Calculated properties

Formula & Symmetry & Case & Method & Result \\
\hline
MgGa2GeN4 & I-42m & (102) surface & DFT (r2SCAN) & ionization energy 5.26 eV \\
tetragonal Ag$_{3}$Zn$_{3}$In (001) & #107 & alternative termination & DFT (r2SCAN) & surface energy 0.75 J/m² \\
orthorhombic Mo$_{2}$O$_{3}$(PO$_{4}$)$_{2}$ & #42 & temperature: 300 & Boltzmann equation in the hybrid HSE06 & mean lattice thermal conductivity at 300 K by the Boltzmann equation in HSE06 2.47 W/(m K); lattice thermal conductivity in its worst direction at 300 K by the Boltzmann equation in HSE06 1.67 W/(m K); ratio of the best direction's lattice thermal conductivity to the worst's at 300 K by the Boltzmann equation in HSE06 2.32; mean width of the phonons, as a share of their frequency, at 300 K by the Boltzmann equation in HSE06 3.99 %; share of the lattice thermal conductivity that is tunnelling between modes at 300 K by the Boltzmann equation in HSE06 20.32 % \\
cubic Na$_{4}$ZnGa$_{12}$P$_{10}$ & #217 & - & DFT (r2SCAN) & formation energy -0.40 eV per atom \\